Calculated properties

DFT (PBEsol) run on Ru6Pt (#166), (11-20) slab, 6.7 Å film finished: E_surf = 3.11 J m-2
DFT (r2SCAN) run on MgCu2P2O8 (#5), neutral O monovacancy (V(O)) (site 3 of 4), 52-atom cell, from the pure elements finished: E_form = 3.77 eV